{"formula": "a-InGaZnO4 model prepared by cooling at 270 K/ps", "case": "In atom (neighbours O at 2.08, 2.16 and 2.25 Å; nearest metal Ga at 3.14 Å; 3.79 Å from the defect) with the most spin in its sphere at an O vacancy holding one H (charge 0; as H on metal; the missing O was bonded to 2 In, 1 Ga and 1 Zn; nearest metals Ga at 1.8 Å, Zn at 2.0 Å, In at 2.3 Å, In at 3.6 Å and In at 3.7 Å)", "xc": "HSE06 on r2SCAN geometries", "remark": "not checked against measurements; a learned potential made the glass; this method's Ga and In couplings were 30 to 70% too small in two measured radicals; the isotropic part lacks core polarization; this form is never the stable one in HSE06", "a_iso(¹¹⁵In) [MHz]": 6634, "¹¹⁵In hyperfine coupling tensor principal component (smallest in magnitude) [MHz]": 6566, "middle eigenvalue of the In-115 hyperfine matrix (ordered by magnitude) [MHz]": 6569, "largest-magnitude principal value of the ¹¹⁵In hyperfine tensor [MHz]": 6768}
{"formula": "non-crystalline In–Ga–Zn oxide with [In]:[Ga]:[Zn] = 2:3:1", "case": "In atom (neighbours O at 2.09, 2.16 and 2.17 Å; nearest metal Zn at 3.15 Å; 2.15 Å from the defect) with the most spin in its sphere at an O vacancy with one H 3.0 Å away (charge 0; as H on metal; the missing O was bonded to 2 Ga and 1 Zn; the metals nearest to the vacant site are Zn at 2.1 Å, In at 2.1 Å, In at 2.5 Å, Ga at 3.2 Å and Ga at 3.6 Å)", "xc": "DFT-r2SCAN", "remark": "not checked against measurements; a learned potential made the glass; this method's Ga and In couplings were 30 to 70% too small in two measured radicals; the isotropic part lacks core polarization; this form is never the stable one in HSE06", "a_iso(¹¹⁵In) [MHz]": 5739, "¹¹⁵In hyperfine coupling tensor principal component (smallest in magnitude) [MHz]": 5656, "middle eigenvalue of the In-115 hyperfine matrix (ordered by magnitude) [MHz]": 5663, "largest-magnitude principal value of the ¹¹⁵In hyperfine tensor [MHz]": 5899}
{"formula": "non-crystalline In–Ga–Zn oxide with [In]:[Ga]:[Zn] = 2:1:1", "case": "In atom (neighbours O at 2.09, 2.12 and 2.17 Å; H at 1.91 Å; nearest metal Ga at 3.17 Å; 1.71 Å from the defect) with the most spin in its sphere at an O vacancy holding one H (charge 0; as H on metal; the missing O was bonded to 2 In and 1 Ga; nearest metals In at 1.7 Å, Ga at 2.0 Å, In at 2.2 Å, Zn at 3.8 Å and In at 3.9 Å)", "xc": "LAK on r2SCAN geometries", "remark": "not checked against measurements; a learned potential made the glass; it may ionize in a larger cell; the isotropic part lacks core polarization; this form is never the stable one in HSE06", "a_iso(¹¹⁵In) [MHz]": 2306, "¹¹⁵In hyperfine coupling tensor principal component (smallest in magnitude) [MHz]": 2233, "middle eigenvalue of the In-115 hyperfine matrix (ordered by magnitude) [MHz]": 2244, "largest-magnitude principal value of the ¹¹⁵In hyperfine tensor [MHz]": 2442}
{"formula": "non-crystalline In–Ga–Zn oxide with [In]:[Ga]:[Zn] = 3:1:1", "case": "In atom (neighbours O at 2.14, 2.16, 2.20, 2.21, 2.26 and 2.27 Å; nearest metal In at 3.04 Å; 3.78 Å from the defect) at an O vacancy holding one H (charge 0; as H on metal; the missing O was bonded to 3 In; nearest metals In at 2.0 Å, In at 2.1 Å, In at 2.1 Å, Ga at 3.5 Å and In at 3.8 Å)", "xc": "DFT-r2SCAN", "remark": "not checked against measurements; a learned potential made the glass; it may ionize in a larger cell; this method's Ga and In couplings were 30 to 70% too small in two measured radicals; the isotropic part lacks core polarization; this form is never the stable one in HSE06", "a_iso(¹¹⁵In) [MHz]": 124, "¹¹⁵In hyperfine coupling tensor principal component (smallest in magnitude) [MHz]": 123, "middle eigenvalue of the In-115 hyperfine matrix (ordered by magnitude) [MHz]": 123, "largest-magnitude principal value of the ¹¹⁵In hyperfine tensor [MHz]": 128}